Calculated properties

Within r2SCAN, quasi-harmonic to first order, BaB2C16 (space group Cmmm, #65) is found to have a r²SCAN orientation-averaged coefficient of linear thermal expansion at room temperature of 1.1 ppm/K, a r²SCAN mean coefficient of linear thermal expansion (CLTE) between 300 and 1000 K of 2.3 ppm/K, a thermodynamic Gruneisen parameter γth at room temperature from the r2SCAN meta-GGA of 0.13 and an αV BT (300 K, r²SCAN) of 0.16 MPa/K.